- CoNiB2 in Amm2, orthorhombic: PET-OMat-S (machine-learned potential) shear modulus (Hill average) 121.5 GPa, Young's modulus (Hill average) 317.7 GPa, Poisson's ratio (Hill average) 0.308, longitudinal speed of sound in a polycrystal 7.742 km/s, transverse speed of sound in a polycrystal 4.078 km/s, elastic Debye temperature 681.2 K